First-principles data

| Formula | Space group | Method | B0 [GPa] |
|---|---|---|---|
| ordered W0.5Mo0.5Pt2 | No. 123 | hybrid DFT (HSE06) | 285 |
| ordered BaSn0.5Ge0.5 | No. 38 | DFT-PBEsol | 32 |
| Sc4FeRu3 | No. 229 | DFT-PBEsol | 139 |
| CaHgO2 | R-3m | DFT-PBEsol | 75 |